1. Pd₄Pt₅Ru(1 1 0) surface (space group P4/mmm), 7.7 Å film: HSE12s (remark: doubtful: it includes the strain energy of another functional's geometry) surface energy σ 1.89 J/m2
2. AuSrAs(1 1 0) surface (space group I4₁md), 7.7 Å film: DFT-LDA (remark: doubtful: it includes the strain energy of another functional's geometry) surface energy σ 0.75 J/m2